Simulation summary

| Compound | Symmetry | System | Method | Remark | Result |
|---|---|---|---|---|---|
| PtNi3Ge4 | Pm | - | MACE-MPA-0 (machine-learned potential) | - | Voigt–Reuss–Hill shear modulus 48.54 GPa; polycrystalline Young's modulus (Hill) 128.8 GPa; Hill-averaged Poisson ratio 0.327 |
| SrIr2B2 | Fddd | neutral Sr vacancy, 30-atom cell | r²SCAN+SOC | - | average DOS within approximately ±0.4 eV of the Fermi level 0.200 states/eV per atom |
| HgZn₅S₄Te₂ | R3, No. 146 | neutral Hg on the S site (site 1 of 2), 24-site supercell, all Δμ = 0 relative to the elemental phases | DFT (LDA) | doubtful: it includes the strain energy of another functional's geometry | defect formation enthalpy ΔHf 2.95 eV |
| Zr6CoIn2 | P-62m | Hf substituting for Zr (13-fold site), 1 in 18 | DFT-r2SCAN | - | average DOS within approximately ±0.4 eV of the Fermi level 1.060 states/eV per atom |
| Hf₃Zr₂Se₁₀ | - | two-dimensional crystal | DFT-r2SCAN | - | conduction band minimum below the vacuum level 5.05 eV |
| Ac2S2Te | P-3m1 | - | DFT-PBEsol | - | cell volume per atom 32.1 Å^3/atom |
| Nb3Te4 | P63/m | Mg substituting for Nb, 1 in 18 | DFT-r2SCAN | - | substitutional energy 0.09 eV |
| SrRhZnIn | R3m, No. 160 | (112̄0) surface plane, t_film = 6.6 Å | DFT-PBEsol | - | γ_surf 0.93 J/m2 |
| Ga2Al5Sb7 | R3m | Pb substituting for Al (site 3 of 5), 20% Pb | DFT-HSE06 | doubtful: a missing or small moment may come from starting with too little spin, or none | computed largest energy gap near the Fermi level 0.367 eV; computed E_gap (HOMO-LUMO) 0.000 eV; total spin moment per cell 0.034 Bohr magnetons; max. atomic spin moment ms 0.014 Bohr magnetons |
| Ta₄Mo₂RuCo | R3̄m, No. 166 | Mo-site Ti, substitution level 1/8 | PBEsol+DMFT | - | max. long-lived d moment (PM state) 0.790 Bohr magnetons; largest equal-time local magnetic moment of any d shell 1.664 Bohr magnetons |
| TaNb2MoSe8 | Pmm2 | - | MS-B86bl | - | average DOS within approximately ±0.4 eV of the Fermi level 0.588 states/eV per atom |
| Mg₆CoNiO₈ | P4/mmm, No. 123 | neutral Mg vacancy defect (site 3 of 3), 32-atom supercell | PBEsol+DMFT | - | max. long-lived d moment (PM state) 3.775 Bohr magnetons; largest equal-time local magnetic moment of any d shell 3.801 Bohr magnetons |